transition-state theory on HSE06-D3(BJ)//r2SCAN+rVV10 gives the reaction N-H* + Ru(tmm)(CO)3 → N-Ru(CO)3(tmm·H)* (Ru(tmm)(CO)3 = tricarbonyl(trimethylenemethane)ruthenium) at a full inhibitor layer of pinacolborane (bound by HBpin + H* → BC6H12O2* + H2; 1.7 per nm²), less one molecule per cell, on a-Si$_{3}$N$_{4}$ slab terminated by NH$_{2}$ (4.3 nm⁻²) and NH (4.3 nm⁻²) (1.16 nm² cell, gas at 10 Pa) (remark: not checked against measurements; its edge-sharing tetrahedra may be unusually reactive; one patch of a glass that a learned potential made; the slab has a lower form; with estimated vibrations) an Arrhenius activation energy for reaction from the adsorbed state (250 °C) of 1.22 eV, a log10 of the first-order rate constant for reaction of the adsorbed species, in s⁻¹, at 250 °C of 1.4, a log10 of the back-reaction rate constant in s⁻¹ at 250 °C of 7.7 and a log10 of the one-way (forward) rate per site in s⁻¹ at 250 °C, with no reverse reaction of -4.6. transition-state theory on optB88-vdW//r2SCAN+rVV10 predicts that the reaction Ru(EtCp)2 → C14H17Ru* + H* (by C-H scission, on the surface's metal atoms; Ru(EtCp)2 = bis(ethylcyclopentadienyl)ruthenium) at a full inhibitor layer of (dimethylamino)trimethylsilane (bound by SiMe3(NMe2) → SiC5H14N* + ½ H2; 2.0 per nm²), less one molecule per cell, on bare tetragonal W$_{2}$N(001), β-Mo$_{2}$N-type (1.46 nm² cell, gas at 10 Pa) (remark: not checked against measurements; an unconfirmed saddle; its electronic state is in doubt; the slab has a lower form; with estimated vibrations) has an Arrhenius activation energy for reaction from the adsorbed state (250 °C) of 0.44 eV, a log10 of the first-order rate constant for reaction of the adsorbed species, in s⁻¹, at 250 °C of 8.9, a log10 of the back-reaction rate constant in s⁻¹ at 250 °C of 0.9 and a log10 of the probability of reaction per gas-surface collision at 250 °C of -0.2. r2SCAN+rVV10 gives MoO2Cl2 adsorbed on a full inhibitor layer of butylphosphonic acid (bound by BuPO3H2 → PC4H10O3* + H*; 2.8 per nm²) on wurtzite CoO(0001) with 5.7 bridging OH per nm² (a model of cobalt's native oxide) (1.40 nm² cell) (remark: not checked against measurements; includes a rearrangement of the surface) an adsorption energy for molecular (undissociated) adsorption, negative if favourable of -1.14 eV. transition-state theory on HSE06-D3(BJ)//r2SCAN+rVV10 predicts that the reaction O-[C6H11]* + HfCl4 → O-HfCl3* + [C6H11]Cl at a full inhibitor layer of 3-hexyne (bound by hexyne + H* → C6H11*; 2.8 per nm²) on Cu2O(100) with 5.6 bridging OH per nm² (a model of copper's native oxide) (1.43 nm² cell, gas at 10 Pa) (remark: not checked against measurements; a higher saddle may lie on the way; an unconfirmed saddle; with estimated vibrations) has a log10 of the first-order rate constant for reaction of the adsorbed species, in s⁻¹, at 250 °C of -21.3. transition-state theory on HSE06-D3(BJ)//r2SCAN+rVV10 predicts that the reaction O-H* + MoCp2H2 → O-MoH2(C5H5)* + CpH (MoCp2H2 = bis(cyclopentadienyl)dihydridomolybdenum) on amorphous HfO2 with 6.7 OH per nm² (1.19 nm² cell, gas at 10 Pa) (remark: r2SCAN+rVV10 missed its lab check on sticking probabilities; an upper limit; one patch of a glass that a learned potential made) has a common logarithm of the net per-site reaction rate in s⁻¹ at 150 °C, competition from other reactions ignored of -15.1, a common logarithm of the net per-site reaction rate in s⁻¹ at 250 °C, competition from other reactions ignored of -9.9, a common logarithm of the net per-site reaction rate in s⁻¹ at 350 °C, competition from other reactions ignored of -7.5 and a common logarithm of the net per-site reaction rate in s⁻¹ at 450 °C, competition from other reactions ignored of -6.6. transition-state theory on r2SCAN+rVV10 gives the reaction O-H* + HfCl4 → O-HfCl3* + HCl at a full inhibitor layer of trimethoxy(propyl)silane (bound by Si(nPr)(OMe)3 + H* → SiC5H13O2* + CH4O; 2.0 per nm²), less one molecule per cell, on amorphous WO3 with 4.1 OH per nm² (a model of tungsten's native oxide) (1.46 nm² cell, gas at 10 Pa) (remark: not checked against measurements; one patch of a glass that a learned potential made; other bonds change too; with estimated vibrations) an Arrhenius activation energy for desorption of the gaseous product at 250 °C of 0.37 eV, a log10 of the prefactor of desorption of the gaseous product in s⁻¹ at 250 °C of 15.9 and a common logarithm of k$_{des}$ in s⁻¹ for the volatile product at 250 °C of 12.3. transition-state theory on r2SCAN+rVV10 predicts that the reaction [C7H5O2]* + MoCl5 → Cl* + [C7H5O2]MoCl4* at a full inhibitor layer of benzoic acid (bound by PhCOOH → C7H5O2* + ½ H2; 5.6 per nm²) on TiN(100) (clean surface) (1.78 nm² cell, gas at 10 Pa) (remark: not checked against measurements; each molecule is taken to wait as the bound ion; from a constrained structure, not a true saddle; its electronic state is in doubt; the adsorbed precursor is ionized, so this holds only at about one per cell; with estimated vibrations) has a lg(A/s⁻¹) for the forward reaction of the adsorbed reactant, T = 400 °C of 10.8 and a log10 of the first-order rate constant for reaction of the adsorbed species, in s⁻¹, at 400 °C of -61.5. optB88-vdW//r2SCAN+rVV10 gives H2 adsorbed on a full inhibitor layer of 1-hexyne (bound by BuCCH → C6H9* + ½ H2; 5.4 per nm²) on bare (110) face of tungsten (1.48 nm² cell) (remark: r2SCAN+rVV10 missed its lab check on layers' densities and losses) an adsorption energy for molecular (undissociated) adsorption, negative if favourable of -0.02 eV.